At the optB88-vdW//r2SCAN+rVV10 level, the reaction MoCl5 → MoCl4* + Cl* at a full inhibitor layer of butanethiol (bound by BuSH → C4H9S* + ½ H2; 5.7 per nm²) on bare Ru(0001) (1.57 nm² cell) (remark: not checked against measurements; its electronic state is in doubt; the inhibitors move aside, over an unknown barrier; the top may be a constrained point on the way into the layer) shows an E_TS relative to the separated reactants of 1.10 eV and an increase in TS energy caused by the inhibitor, relative to the uninhibited surface, each at its best site of 6.06 eV.
At the RPBE level, Ti at the fcc Cu Σ13 (431)[-111] symmetric tilt boundary (one impurity atom per 0.98 nm²) (remark: only its sign in r2SCAN was checked against measurements) shows a Rice-Wang embrittlement energy per solute atom, signed negative for embrittlers and positive for cohesion enhancers, solute not redistributed after cleavage of 0.77 eV.
According to B3LYP-D4/C-PCM, the first intermediate in the aqueous cleavage of the Si-Ge bond of SiH(SiH3)2-GeH3 (a cluster model of SiGe) by water (3 further explicit waters, in pure water, direct path with no adduct; at this point: with the bond broken and a new group on the center) has a Si–Ge distance to the leaving group of 3.535 Å, a Si–O bond distance (new bond) of 1.734 Å and an angle between the newly formed bond and the leaving-group bond of 74 °.
At the PBEsol ΔSCF on r2SCAN geometries level, a Mo atom (bonded to 14 Mo at 2.67 to 3.19 Å; 4.4 Å into the electrode from the electrode's outer plane) in a stack of monoclinic HfO2(010) between Mo(110) electrodes (remark: atoms' shifts narrowly missed their lab check; one small model of the interface) shows a Mo 3d5/2 BE (vs. E_F, calibrated to one measured line) of 228.18 eV, a XPS binding-energy shift of Mo 3d referenced to the average line in the electrode's interior of 0.00 eV, a molybdenum 3d binding energy shift excluding final-state screening, measured from the average line inside the electrode of 0.00 eV and a total minus initial-state Mo 3d core-level shift, both referenced to the mean line inside the electrode of 0.00 eV.
At the B3LYP-D4/C-PCM level, Si nitride Si-N scission by H3PO4 (Si(NHSiH3)2(OH)-NHSiH3 cluster, aqueous phase) (explicit solvation by 3 further H2O, 1 mol dm⁻³ etchant, by an associative mechanism) (remark: this method missed its lab check; the vibrations don't confirm a saddle; ωB97M-V's Si-N barriers are far below those from measured etch rates) shows an increase in Gibbs energy at 25 °C across the pair of points setting the barrier in ωB97M-V of 43.9 kJ/mol.
At the HSE06 on r2SCAN+rVV10 geometries level, an antiparallel bilayer of CdI2-type CaCl2 on InSe in AbbA BaC stacking (sites lettered from the bottom, anions in capitals, strained to a common lattice) (remark: not checked against measurements) shows a calculated band gap of 2.34 eV.
At the a mean-field microkinetic model on optB88-vdW//rev-vdW-DF2 (worse than guessing on published processes) level, thermal ALD of IrAl on Al/Ir-terminated IrAl(110) from IrCp(CO)2, then Al(CH3)3, then H2 (doses: 10 Pa for 2 s then 100 Pa for 10 s then 100 Pa for 10 s, with 5 s purges) (remark: this model missed its lab check; the model has no sink for the precursor's carbon, so any that stays limits growth; self-limited growth, off the film's composition, with solid C favoured) shows a net per-cycle Al growth at 200 °C of 0.029 atoms/nm² and a net per-cycle Ir growth at 200 °C of 2.1 atoms/nm².
At the PBEsol level, perovskite SrTiO3 with 3 Ba for Sr in 4 formula units (lowest arrangement found, (001) film at -3% biaxial strain, space group P4mm, pseudocubic axes a ≤ b, single domain at 0 K and fixed strain) (remark: the same calculation in r2SCAN+rVV10 missed its lab check; for one orientation of the dopants; the cell is polar, so this may be a frozen ferroelectric's response; omits the quantum motion that keeps real SrTiO3 non-polar) shows a relative permittivity normal to the film between −1 and +1 MV/cm of 22.6, a polarisation response to a 1 MV/cm field normal to the film, in the less polarisable sense of 1.88 μC cm⁻² and an energy-storage density W at 1 MV/cm normal to the film in the stiffer sense of 0.93 J/cm³.
According to HSE06 (relaxed in HSE06), O interstitial in amorphous In-Ga-O (In:Ga = 2:1) (site forming a peroxide in charge state 0, one O bonded to Ga (1.86 Å) and In (2.17 Å), the other to two In (2.22 and 2.52 Å), Fermi level at the CBM, relative to ½O2) (remark: a learned potential made the glass; not checked against measurements, and a related check on crystals missed; one site in one model; includes a lasting rearrangement of the glass) has a formation energy at charge -2 of -1.05 eV.
According to ωB97M-V/SMD//B3LYP-D4 with no outer waters, aqueous [Si(C6H5O2)(OH)3] (tetrahedral, singlet, ligand bound by 1 phenolic O, protonated at phenolic O; ligand, in any protonation state: catecholate) has a HOMO energy level (E_HOMO) of -8.498 eV, a LUMO eigenvalue (state may have diffuse character) of 0.667 eV, a ΔE_solv (continuum model) of -75.9 kJ/mol and a dipole moment μ of 6.93 D.
At the HSE06 level, tetragonal Y-Co-Ga compound YCoGa5 [#123] (r2SCAN-optimized geometry) shows an average Fermi velocity of 9.12 ×10⁵ m/s.
At the ωB97X-D3(BJ) level, gaseous Si(CF3)F2⁻ (singlet, anion of: difluoro(trifluoromethyl)silicon) shows an internuclear separation R(Si–C) of 2.021 Å, a Si–F distance (center to ligand) of 1.671 Å, a C–Si–F valence angle of 93 ° and a ∠F–Si–F of 98 °.
At the harmonic transition-state theory on r2SCAN+rVV10//rev-vdW-DF2 level, loss of one H atom from adsorbed CH3CH to the surface, forming CH3C* and H*, on Si-terminated NbSi2(10-12) (remark: the same calculation in rev-vdW-DF2 missed its lab check on barriers) shows a decadic logarithm of the forward rate coefficient in s⁻¹ at 200 °C of 8.2, a decadic logarithm of the forward rate coefficient in s⁻¹ at 300 °C of 9.1, a decadic logarithm of the forward rate coefficient in s⁻¹ at 400 °C of 9.7 and a log10 of the backward rate constant in site⁻¹ s⁻¹ at 300 °C and unit coverages of 6.3.
According to rev-vdW-DF2, cyclo[CH(O)CHCHCHCH]* on Ir(111) has a Bader net charge Q_ads of -0.52 e, a ΔΦ_ads at an area of 1.03 nm² per adsorbate of -0.80 eV and a wavenumber of the stiffest harmonic adsorbate mode of 3087 cm⁻¹.
At the rev-vdW-DF2 level, solid Si2H6S (SMILES [SiH3]S[SiH3]) (molecular crystal, space group Pbcn, 8 formula units per primitive cell) shows a mean bond length ⟨d(Si–S)⟩ of 2.168 Å, a shortest S···Si contact between neighbouring molecules of 3.43 Å, a shortest intermolecular d(Si···Si) of 4.07 Å and a shortest Si···H contact between neighbouring molecules of 3.12 Å.
At the ωB97X-D3(BJ) level, gaseous LuH2⁻ (singlet, anion of: lutetium dihydride) shows a Lu–H distance (center to ligand) of 2.007 Å and a ∠H–Lu–H of 102 °.